First-principles data

We ran r²SCAN on AgCuGeF6 [P-31c] and found that its occupation n_4p per Ge atom is 0.7, its centroid of the occupied Ge 4p PDOS (EF = 0) is -8.94 eV, its occupation n_2p per F atom is 5.6 and its centroid of the occupied F 2p PDOS (EF = 0) is -6.97 eV.
When Rb2LaDySe4 [P2/m] is calculated with r²SCAN+rVV10, the energy offset between the first and second valence bands is 0.00 eV.
When ScRhZnGa [F-43m] is calculated with r²SCAN, the R(450 nm) is 38 %, the R(550 nm) is 55 %, the R(633 nm) is 47 % and the R(650 nm) is 46 %.
When NaLi2TiF8 [P2/m] is calculated with r²SCAN, the E_form is -3.11 eV atom⁻¹.